Computed values

| compound | symmetry | theory | second-order elastic constant C33 [GPa] | second-order elastic constant C44 [GPa] | νH | polycrystalline longitudinal elastic wave velocity vl [km/s] | polycrystalline transverse sound velocity [km/s] | Debye characteristic temperature from elastic data [K] |
|---|---|---|---|---|---|---|---|---|
| ordered Mg0.5Zn0.5Se | I-42d, tetragonal | DFT (PBEsol) | 69.65 | 29.14 | 0.338 | 4.403 | 2.179 | 251.7 |